Formula; Space group; Method; Remark; Energy of mixing from LiNbO2 and NaNbO2 in the R3m structure [meV/atom]
NaLi2Nb3O6 (sodium lithium niobium oxide); #8; DFT-HSE06; doubtful: it includes the strain energy of another functional's geometry; 23.47